First-principles data

Calculations on tetragonal NaCuIn2Te4 (I-4) with HSE06 yield a computed energy gap of 1.32 eV.
With HSE06, we obtain for orthorhombic CsH2SI (Pmma) a computed energy gap of 4.72 eV.
Calculations on cubic Cs2NaAlH6 (Fm-3m) with HSE06 yield a computed energy gap of 3.16 eV.
With HSE06, we obtain for triclinic C18H13Br3N2O (P-1) a computed energy gap of 3.29 eV.
Calculations on orthorhombic Na2Os2O7 (Imma) with HSE06 yield a computed energy gap of 0.74 eV.
Calculations on orthorhombic KIrTeO6 (Imma) with r²SCAN yield a computed energy gap of 0.27 eV.
With HSE06, we obtain for Fe3Co2 (P4/mmm) a computed energy gap of 0.00 eV.
With HSE06, we obtain for orthorhombic BaLu2CoO5 (Pnma) a computed energy gap of 3.92 eV.